## Nb3SnS7Se (space group P3m1)
LDA results
formation energy from the elements: -0.89 eV/atom

## Ca3Sn2PbSe6 (space group C2/m)
WC results
remark: doubtful: it includes the strain energy of another functional's geometry
E_mix (ref. CaPbSe2 and CaSnSe2, both P4/mmm): 0.520 meV/atom

## Zn4SSe2Te (space group Pmm2)
Stillinger-Weber (force field) results
remark: without LO-TO splitting
highest Γ-point phonon frequency: 428 cm⁻¹

## CsCN (space group Pmmn)
r2SCAN0 results
cell volume per atom: 31.2 Å³ per atom

## V5Pb (space group Cmmm)
r²SCAN results
cell volume per atom: 14.8 Å³ per atom

## Cd4HgS3Te2 (space group R3m)
BEEF-vdW results
cell volume per atom: 30.9 Å³ per atom

## InAl5Sb6 (space group C222)
WC results
theoretical E_gap: 1.08 eV

## CaPb2SnTe4 (space group P4/mmm)
MACE-MPA-0 (machine-learned potential) results
formation energy from the elements: -0.70 eV/atom

## MgMnCo2 (space group P4/mmm), -1.5% (001) biaxial strain
HSE03 results
remark: doubtful: it relaxed to a cell whose proportions differ from the given one's by over 8%
theoretical E_gap: 0.00 eV

## HfRu2Si2 (space group I4/mmm)
PBEsol results
near-Fermi-level density of states (DOS, window half-width ≈ 0.2 eV): 0.364 states/eV per atom
isotropic shear modulus μ (Hill approximation): 83.45 GPa
Hill-averaged Young's modulus: 221.1 GPa
C11: 312.9 GPa
C12: 166.8 GPa
C13: 148.5 GPa

## Cs2HgGeSe4 (space group I-4)
HSE06 results
cell volume per atom: 35.2 Å³ per atom

## TiGe (space group P213)
HISS results
theoretical E_gap: 0.00 eV

## Pt5Au (space group P4/mmm)
LAK results
near-Fermi-level density of states (DOS, window half-width ≈ 0.2 eV): 1.419 states/eV per atom

## Al2S3 (space group R-3)
PBEsol results
cell volume per atom: 17.5 Å³ per atom

## Mg3GeC2N6 (space group C2/m)
revTPSS results
reciprocal of the direction-averaged inverse hole effective mass: 1.066 m₀

## MoPtAl2 (space group P4/mmm)
PBEsol results
C13: 181.3 GPa
C33: 202.8 GPa
C44: 114.6 GPa
ħω_p (directional average): 4.688 eV
in-plane Drude plasma frequency: 5.056 eV
intraband plasma frequency ω_p (E ∥ c): 3.849 eV

## Be3MgS3Se (space group P3m1)
PBEsol results
low-frequency dielectric constant: 7.7

## SrCa5O6 (space group C2/m), -0.5% (001) biaxial strain
PBEsol results
low-frequency dielectric constant: 17.0

## Ba3O2Te (space group P-3m1)
MACE-MPA-0 (machine-learned potential) results
C44: 26.84 GPa
Hill-averaged Poisson ratio: 0.319
v_L (polycrystal): 3.494 km/s
polycrystalline shear wave velocity: 1.803 km/s
Debye characteristic temperature from elastic data: 198.1 K

## Pt5Cd (space group P4/mmm)
PET-OMat-S (machine-learned potential) results
cell volume per atom: 16.2 Å³ per atom

## ZnCuP2O7 (space group P1)
PBEsol results
magnetic moment: 0.09 Bohr magnetons per atom

## Mg3CdO4 (space group P-6m2)
r²SCAN results
formation energy from the elements: -2.43 eV/atom

## LiNbO3-type MgSiO3, pressure: 3 GPa
revTPSS results
theoretical direct gap E_g,dir: 5.784 eV
measured: MgSiO3 (enstatite, Pbca) at ambient pressure: band gap 8.8 eV (300 K, normal-incidence specular reflectance)

## AgInGeO4 (space group I-4)
MACE-MPA-0 (machine-learned potential) results
K_0: 57 GPa

## Al6PAs2Sb3 (space group P3m1)
LDA results
remark: doubtful: it includes the strain energy of another functional's geometry
formation energy from the elements: -0.27 eV/atom

## CaAgSCl (space group R-3m), fixed CaAgSeCl cell
rVV10 results
remark: without LO-TO splitting
highest Γ-point phonon frequency: 266 cm⁻¹

## BaZnBiH (space group P3m1)
DD-RSH-CAM results
theoretical E_gap: 1.00 eV

## B4PAs2Sb (space group Pmm2)
LDA results
theoretical direct gap E_g,dir: 0.767 eV

## CoPSe (space group P213), fixed RhPSe cell
HSE06 results
theoretical direct gap E_g,dir: 1.982 eV

## YPd2Al (space group P63/mmc), applied [11-20]–[1-100] shear of +1.12%
PBEsol results
remark: without LO-TO splitting
highest Γ-point phonon frequency: 297 cm⁻¹

## Heusler TaCo2Al, -2.25% [110] uniaxial strain
SevenNet-0 (machine-learned potential) results
energy difference ΔE with respect to the unstrained lattice: -0.230 meV/atom
uniaxial normal stress (compression negative): -0.564 GPa

## Sc4RhIn (space group P4/mmm)
MACE-MPA-0 (machine-learned potential) results
isotropic shear modulus μ (Hill approximation): 29.17 GPa
Hill-averaged Young's modulus: 76.49 GPa
C11: 108.5 GPa
C12: 38.51 GPa
C13: 57.53 GPa
C33: 83.29 GPa